{"formula": "CH₃C(CH)CHC(CH₃)CH₂O* on Ru(101̄1)", "xc": "rev-vdW-DF2", "remark": "this method missed its lab check", "formation energy (against CH4(g), H2O(g) and H2(g)) [eV]": 4.31}